Simulation summary

When AgLa2Y in I-4m2 is calculated with mBEEF (remark: doubtful: the average over energy may be far from the value at the Fermi level itself, and can even change the other way), the mean density of states in a window of roughly ±0.2 eV centred on EF is 1.486 states/eV per atom.